Computed values

| crystal | symmetry | system | functional | result |
|---|---|---|---|---|
| LaGa2 | P6/mmm | - | GGA-PBE | D(E) averaged from about 0.2 eV below to about 0.2 eV above EF 0.541 states/eV per atom; mean carrier speed at the Fermi energy 4.603 10⁵ m/s |
| PrPd2Sb2 | I4/mmm | with the lattice vectors of PrNi2Sb2 | PBE+U | D(E) averaged from about 0.2 eV below to about 0.2 eV above EF 0.929 states/eV per atom; DOS spin polarization near EF 66.93 %; largest local magnetic moment (spin contribution) 2.301 μ_B |